Simulation summary

formula; space group; method; static dielectric constant
AgMnPdO4; Imma, orthorhombic; r²SCAN+U and HSE06; 13
Ba6N2Te3; R-3c, rhombohedral; r²SCAN and r²SCAN+rVV10; 20
BaCr(AsO4)2; C2/m, monoclinic; r²SCAN+U and HSE06; 13
ZrOTe; P4/nmm, tetragonal; r²SCAN and r²SCAN+rVV10; 20
K2AuBi; Cmcm; r²SCAN and r²SCAN+rVV10; 14
BaZnGeSe4; Ama2, orthorhombic; r²SCAN and r²SCAN+rVV10; 9
YTiSbO6; P312, trigonal; r2SCAN; 20
K3SbS4 (potassium thioantimonate); I-43m, cubic; r²SCAN and r²SCAN+rVV10; 7